crystal & space group & system & functional & remark & result \\
\hline
dissociation of adsorbed SiI2N(CH3)2 into SiIN(CH3)2* and I* on Si-terminated Mo3Si(110) & - & - & rev-vdW-DF2 & not checked against measurements & ΔE of reaction with adsorbates at infinite separation -0.08 eV \\
NbAu2 intermetallic & P6/mmm & - & HSE06 & not checked against measurements; the lattice has imaginary phonons at 295 K in one or more functionals & resistivity–mean free path product for transport along a, constant-λ approximation 36.0 ×10⁻¹⁶ Ω m²; c-axis ρ₀λ figure of merit in the constant-mean-free-path approximation 9.42 ×10⁻¹⁶ Ω m²; (ρ₀λ)_avg, average over transport directions, constant mean free path 18.6 ×10⁻¹⁶ Ω m² \\
the gas-phase silylation Al(CH3)3 + Si2H6 → Al(SiH3)(CH3)2 + SiH3CH3 & - & - & PBE0-D3(BJ)//ωB97X-D3(BJ) & not checked against measurements & reaction enthalpy ΔH_r (298 K) -1.0 kJ/mol \\
aqueous oxidation of the Si-H bond of Si(OH)-H on an edge of a ten-atom cage cut from silicon and capped with H, as on a (100) face (a cluster model of silicon) by H2O2 & - & 3 extra explicit H2O, [etchant] = 1 M, multistep oxidation pathway & r2SCAN-D4/SMD//B3LYP-D4 & this method missed its lab check; in ωB97M-V/SMD it lies below a neighboring minimum, so is no barrier from that side & Gibbs free energy of the first transition state (Si-O bond formation and H transfer) relative to the separated reactants at 25 °C 56.4 kJ/mol \\
low-density a-SiO2 & - & one CO2 molecule, most stable site in a single supercell, center 3.04 Å from the nearest unperturbed host atom, shortest guest–host distance d(O–O) = 2.95 Å, static & r2SCAN+rVV10 & the glass is a bond-switching model & maximum guest harmonic frequency in the frozen-host approximation 2410 cm^-1; ω_harm of the guest (2nd highest mode, fixed host) 1350 cm^-1; 3rd largest harmonic wavenumber of the guest species with the host immobilized 650 cm^-1; harmonic vibrational frequency of the guest's 4th highest mode with the glass atoms frozen 640 cm^-1; harmonic vibrational frequency of the guest's 5th highest mode with the glass atoms frozen 120 cm^-1; harmonic vibrational frequency of the guest's 6th highest mode with the glass atoms frozen 90 cm^-1 \\
reaction Ru(dmbd)(CO)3* + O* → Ru(CH3C(CH2)C(CH2)CH2)(CO)3* + OH* on Ru(10-15) & - & dmbd: 2,3-dimethylbutadiene & harmonic transition-state theory on RPBE//rev-vdW-DF2 & the barrier may be too low, as DFT didn't follow the whole path; a much lower path may exist & log10(k_f/s⁻¹) at 200 °C, per site at unit coverages -14.3; log10(k_f/s⁻¹) at 300 °C, per site at unit coverages -9.5; log10(k_f/s⁻¹) at 400 °C, per site at unit coverages -6.2; log10(k_rev/s⁻¹) at 300 °C, per site at unit coverages -11.1 \\
2H-MoTe2:As (P63/mmc, [As] = 5.4×10²⁰ cm⁻³, 2.08% of Te sites) & - & layered crystal in bulk form, neutral dopant superlattice, r2SCAN+rVV10 cell parameters of the undoped host, SOC excluded & r2SCAN on r2SCAN+rVV10 geometries & the same calculation in HSE06 missed its lab check; the sampled k-points may miss some valleys & optical mass m_opt with the acceptors replaced by host atoms and jellium at the same hole count 1.25 mₑ; unscreened Drude plasma frequency of the pure host with equivalent jellium-compensated hole doping 0.772 eV \\
clean amorphous Al2O3 surface & - & surface Al atom (bonded to 3 O, and to C of the adsorbate; 0.2 Å below the adsorbate-free surface's top heavy atom) beside reacted AlMe3 (split into C2H6Al (on Al and O) and CH3 (on Al)), adsorbed at an areal density of 0.90/nm² & r2SCAN ΔSCF on r2SCAN+rVV10 geometries & its lab check passed, but had no case like this; one small patch, and a learned potential made the glass; other products may be lower & aluminum 2p3/2 core-electron binding energy shift (ΔCEBE) from the same level in the substrate 0.34 eV; Al 2p3/2 initial-state shift vs. the substrate line 0.15 eV; final-state relaxation term in BE(Al 2p3/2) − BE(substrate Al 2p3/2) 0.19 eV \\
anatase TiO2 & - & Al-vacancy pair (AlTi–VO), charge +2, spin 1/2, about C1 symmetry, nucleus: Ti with 6 O at 1.82 to 2.11 Å, 2.11 Å from the atom with the most spin & PBEsol on HSE06 geometries & the defect's images may have set the spin's place & ⁴⁷Ti Fermi contact term a_iso 2.20 MHz; ⁴⁷Ti anisotropic hyperfine coupling b (A∥ = a + 2b) -0.10 MHz; nuclear quadrupole coupling constant C_Q of ⁴⁷Ti 17.7 MHz; N↑ − N↓ in the atom's Voronoi cell -0.018 electrons \\
Σ29 (520)[001] symmetric tilt grain boundary in rock-salt TiN & - & - & LAK + Landauer transport & the same calculation in r2SCAN missed its lab check on pure metals' clean boundaries & area-normalized resistance 1.55 fΩ m²; mean electron reflectivity 65.2 %; area-normalised Landauer conductance, G/A 0.4201 ×10¹⁵ S/m² \\
F-terminated Si0.5Ge0.5(100)-(2×1) surface with one F per dimer atom & - & etch step (*Ge)2(*SiF)GeF → the surface without it + GeF2(g) (GeF2 leaving, with its neighbour's F), 1.22 nm² slab cell & HSE06-D3(BJ)//r2SCAN+rVV10 & r2SCAN+rVV10 missed its lab check on barriers; for the first to leave a perfect terrace; one random arrangement of the alloy & kinetic barrier 4.15 eV; reverse reaction barrier with an intermediate as the initial state 0.84 eV; E_a,overall (largest rise from any state to a later one, incl. desorption) 4.62 eV \\
Ti in place of one Si atom in the top plane of the Si-terminated PtSi(011) surface & - & axes b < a < c & rev-vdW-DF2 & this method missed its lab check on pure metals; magnetic, but relaxed without spin & substitution energy of Ti for Si relative to bulk Ti and bulk Si 0.51 eV; energy of segregation from the corresponding site 5.1 Å deep to this site (negative if favorable) 0.24 eV \\